With r²SCAN, we obtain for Ir3 Sc4 [R$\bar{3}$m] an average DOS within approximately ±0.4 eV of the Fermi level of 0.493 states/eV per atom. Calculations on substitutional Sb on the Se site (Sb$_{\mathrm{Se}}$) in famatinite-type Cu$_3$AsSe$_4$ (1 in 16) with GGA-PBEsol yield an average DOS within approximately ±0.4 eV of the Fermi level of 0.400 states/eV per atom. With HSE, we obtain for substitutional Au on the Sc site (Au$_{\mathrm{Sc}}$) in discandium carbide (Sc$_2$C) [P$\bar{3}$m1] (1 in 18) an average DOS within approximately ±0.4 eV of the Fermi level of 0.441 states/eV per atom. Calculations on In substituting for Sn in Y3SnC [Pm-3m] (1 in 8) with AM05 yield an average DOS within approximately ±0.4 eV of the Fermi level of 0.417 states/eV per atom. Calculations on substitutional Pd on the Ru site (Pd$_{\mathrm{Ru}}$) (site 1 of 2) in Al4 Co1 Ni1 Ru2 [P4/mmm] (1 in 8) with HSE12s yield an average DOS within approximately ±0.4 eV of the Fermi level of 0.156 states/eV per atom. With DFT-LDA, we obtain for substitutional Ge on the Ga site (Ge$_{\mathrm{Ga}}$) in Cu1 Ga2 Zr6 [P31m] (1 in 12) an average DOS within approximately ±0.4 eV of the Fermi level of 1.158 states/eV per atom. Calculations on substitutional Tl on the Rb site (Tl$_{\mathrm{Rb}}$) (site 1 of 2) in Cl6 Li1 Rb2 V1 [R$\bar{3}$m] (1 in 8) with r²SCAN (remark: doubtful) yield an average DOS within approximately ±0.4 eV of the Fermi level of 0.200 states/eV per atom. Calculations on the neutral H interstitial (H$_{\mathrm{i}}$) in C2 N2 Ta1 Ti3 [R$\bar{3}$m] (32-atom cell) with HSE yield an average DOS within approximately ±0.4 eV of the Fermi level of 0.282 states/eV per atom. Calculations on Cd substituting for Zn (site 1 of 3) in CaZn11 [I41/amd] (1 in 22) with GGA-PBEsol yield an average DOS within approximately ±0.4 eV of the Fermi level of 0.196 states/eV per atom. Calculations on substitutional Ru on the Ta site (Ru$_{\mathrm{Ta}}$) in N4 Nb1 Ta1 V2 [P$\bar{6}$m2] (1 in 4) with HISS+SOC yield an average DOS within approximately ±0.4 eV of the Fermi level of 0.112 states/eV per atom. With r²SCAN, we obtain for As1 Ga1 In2 P2 [P$\bar{3}$m1] an average DOS within approximately ±0.4 eV of the Fermi level of 0.431 states/eV per atom. With TPSS, we obtain for As substituting for Si (next to 3 Ni and 6 Ta) in TaNiSi [P-62m] (16.7% As) an average DOS within approximately ±0.4 eV of the Fermi level of 0.684 states/eV per atom. Calculations on substitutional Be on the In site (Be$_{\mathrm{In}}$) (11-fold site) in In3 Pt2 [P$\bar{3}$m1] (1 in 18) with GGA-PBEsol yield an average DOS within approximately ±0.4 eV of the Fermi level of 0.256 states/eV per atom. Calculations on a neutral S vacancy defect (Vac$_{\mathrm{S}}$) (site 1 of 2) in In3 S2 Se2 [R3m] (28-atom cell) with r²SCAN yield an average DOS within approximately ±0.4 eV of the Fermi level of 0.215 states/eV per atom. Calculations on Ru4Ir [R-3m] with r²SCAN yield an average DOS within approximately ±0.4 eV of the Fermi level of 0.965 states/eV per atom. Calculations on Ba2SrInO [P4/mmm] with HSE yield an average DOS within approximately ±0.4 eV of the Fermi level of 0.506 states/eV per atom. With GGA-PBEsol, we obtain for substitutional Tl on the Al site (Tl$_{\mathrm{Al}}$) in Al1 Ga6 La1 [P4/mmm] (1 in 4) an average DOS within approximately ±0.4 eV of the Fermi level of 0.355 states/eV per atom. Calculations on a neutral La-on-Pt antisite defect (La$_{\mathrm{Pt}}$) in La3 Pt2 Si4 [C2/m] (27-atom cell) with OFR2 yield an average DOS within approximately ±0.4 eV of the Fermi level of 0.561 states/eV per atom. With GGA-PBEsol, we obtain for a neutral native Ag interstitial (Ag$_{\mathrm{i}}$) in Ag1 Ca2 O6 Te1 [P1] (30-atom cell) an average DOS within approximately ±0.4 eV of the Fermi level of 0.229 states/eV per atom. With r2SCAN+rVV10, we obtain for Mo1 Nb1 S2 Se2 [Pm] an average DOS within approximately ±0.4 eV of the Fermi level of 0.347 states/eV per atom. Calculations on a neutral Ba-on-In antisite defect (Ba$_{\mathrm{In}}$) (next to 2 Ag and 3 In) in Ag1 Ba1 In6 [P4/mmm] (32-atom cell) with GGA-PBEsol yield an average DOS within approximately ±0.4 eV of the Fermi level of 0.356 states/eV per atom. Calculations on Co5 Cu2 Ru1 [P$\bar{6}$m2] with HSE12 (remark: doubtful: the cell isn't fully relaxed) yield an average DOS within approximately ±0.4 eV of the Fermi level of 0.406 states/eV per atom, a near-E$_F$ spin polarization of -42.63 % and a highest spin moment of any atom of 2.227 Bohr magnetons. Calculations on substitutional In on the Ag site (In$_{\mathrm{Ag}}$) in Ag2 Au3 Bi3 [P6$_3$/mcm] (1 in 8) with HSE yield an average DOS within approximately ±0.4 eV of the Fermi level of 0.322 states/eV per atom. Calculations on substitutional Hg on the Zn site (Hg$_{\mathrm{Zn}}$) in In1 Sc6 Zn1 [P4/mmm] (1 in 4) with GGA-PBEsol yield an average DOS within approximately ±0.4 eV of the Fermi level of 1.380 states/eV per atom.